First-principles data

[r2SCAN] defect chalcopyrite HgAl2Se4 (space group I-4): refractive indices for light polarised (across c) = 2.551, refractive indices for light polarised (along c) = 2.459
[r2SCAN and r2SCAN+rVV10] tetragonal BaCuAsS4 (space group I-4): refractive indices for light polarised (across c) = 2.586, refractive indices for light polarised (along c) = 2.401
[r2SCAN and r2SCAN+rVV10] Ag2SiTe3 (space group Cc): refractive indices for light polarised (at θ = 75° from z and φ = 0° from x) = 3.149, refractive indices for light polarised (along b) = 3.290, refractive indices for light polarised (along c) = 3.408
[r2SCAN] tetragonal Zn2AuGaTe4 (space group I-42m): refractive indices for light polarised (across c) = 3.235, refractive indices for light polarised (along c) = 3.189